{"compound": "I transfer from adsorbed CH3I to the Ni/Si-terminated NiSi(010) surface (unit cell with b < a < c) to give CH3* and I*", "method": "r2SCAN+rVV10//rev-vdW-DF2", "remark": "the same calculation in rev-vdW-DF2 missed its lab check", "activation barrier from the adsorbed reactant [eV]": 0.70, "energy of the transition state relative to the gas-phase reactant [eV]": -0.03}
{"compound": "amorphous phase of In-Ga-Zn-O with 1:4:1 cation stoichiometry", "system": "O atom (bonded to 3 Ga; 2.43 Å from the defect) at an O vacancy holding one H (charge -1; as H on metal; the missing O was bonded to 3 Ga; nearest metals Ga at 1.6 Å, Ga at 1.7 Å, Ga at 2.1 Å, Ga at 3.4 Å and Ga at 3.5 Å)", "method": "r2SCAN meta-GGA", "remark": "not checked against measurements; a learned potential made the glass; metals trap two of the electrons, and in HSE06 such forms are almost never as stable as charge +1; without the cell's charged background, about 0.2 eV higher per unit of positive charge; with the core hole its sign may differ", "initial-state O 1s binding-energy shift (relative to its element's mean in the defect-free film) [eV]": 0.41, "initial-state O 1s binding-energy shift (relative to the same atom without the defect) [eV]": 0.03}
{"compound": "α-Al2O3", "space_group": "#167", "system": "Mg_Al–C_O, ground-state configuration in each charge state", "method": "HSE06 hybrid DFT", "remark": "not checked against measurements", "transition level above valence band (0/-1) [eV]": 3.38, "pressure coefficient of the transition level's height above the valence band (0/-1) [meV/GPa]": 4, "pressure coefficient of the transition level's depth below the conduction band (0/-1) [meV/GPa]": 47}
{"compound": "adsorbate-free Si0.5Ge0.5(001)-2×1", "system": "band of the symmetric As-H stretch of AsH2 bonded to Si (one mode per cell) at the reacting site after the step AsH3(g) → AsH2* + H* (at the two atoms of one dimer (bare Si and bare Si)), 2.5 nm² per periodic cell", "method": "r2SCAN+rVV10", "remark": "not checked against measurements; the product may have lower forms", "infrared intensity (per cell, field normal to the surface) [km/mol]": 0.0}
{"compound": "a bilayer of PtSSe (Se-Pt-S from the bottom) on ZrS2 in AbC AbC stacking", "system": "sites lettered from the bottom, anions in capitals, strained to a common lattice", "method": "HSE06-D3(BJ) on r2SCAN+rVV10 geometries", "remark": "not checked against measurements", "electrostatic potential step (vacuum above minus below) [mV]": -777.0}
{"compound": "GaMe3 adsorbed on GaAs(110), with one OH on each top Ga and one H on each top As", "system": "0.74 intact molecules per nm²", "method": "rev-vdW-DF2//r2SCAN+rVV10", "remark": "not checked against measurements; the surface is metastable, as it has a lower form; at best metastable, as a reacted form is lower in r2SCAN+rVV10", "adsorption energy (negative if bound) [eV]": -0.92}
{"compound": "MoC", "space_group": "#187", "system": "Ag_C", "method": "RPBE on r2SCAN geometries", "remark": "not checked against measurements", "solution energy (against bulk Ag and diamond) [eV]": 8.70}
{"compound": "AlF3(ads) on Pt(111)", "method": "r2SCAN+rVV10//rev-vdW-DF2", "remark": "the same calculation in rev-vdW-DF2 missed its lab check on binding energies", "harmonic free energy of adsorption at 10 Pa (200 °C) [eV]": -0.21, "harmonic free energy of adsorption at 10 Pa (300 °C) [eV]": 0.02, "harmonic free energy of adsorption at 10 Pa (400 °C) [eV]": 0.25}
{"compound": "the reaction CH2* → CH* + H* on Rh(100)", "method": "rev-vdW-DF2", "remark": "not checked against measurements", "reaction energy (each species adsorbed separately) [eV]": -0.77}
{"compound": "gas-phase complex formed between InF3 and (CH3)2NNH2 before protolysis releases HF and leaves In(CH3N(CH3)NH)F2", "system": "singlet state", "method": "ωB97X-D3(BJ)", "entropy at 298 K and 1 bar relative to the separated reactants [J/(mol K)]": -162.4, "total Hirshfeld charge on the first reactant's atoms [e]": -0.34}
{"compound": "amorphous In-Zn oxide (In:Zn = 5:1)", "system": "O atom (bonded to 4 In; 3.42 Å from the defect) at interstitial H (charge -1; as a hydroxyl; nearest metals In at 2.6 Å, In at 3.0 Å, In at 3.0 Å, In at 3.3 Å and In at 3.3 Å)", "method": "r2SCAN meta-GGA", "remark": "not checked against measurements; a learned potential made the glass; the structure isn't a minimum in HSE06; it may ionize in a larger cell; metals trap two of the electrons, and in HSE06 such forms are almost never as stable as charge +1; includes a lasting rearrangement of the glass; without the cell's charged background, about 0.2 eV higher per unit of positive charge; with the core hole its sign may differ", "initial-state O 1s binding-energy shift (relative to its element's mean in the defect-free film) [eV]": 0.01, "initial-state O 1s binding-energy shift (relative to the same atom without the defect) [eV]": 0.01}
{"compound": "α-quartz SiO2", "space_group": "P3221", "system": "C on Si's site next to interstitial F, net spin 1 μB at charge -2 and 0 μB at charge -3", "method": "r2SCAN meta-GGA", "remark": "it has rearranged away from the named sites; the pair isn't bound at some charges; an unsure charge correction; this method missed its lab check", "transition level above valence band (-2/-3) [eV]": 6.15, "transition level below conduction band (-2/-3) [eV]": 0.45}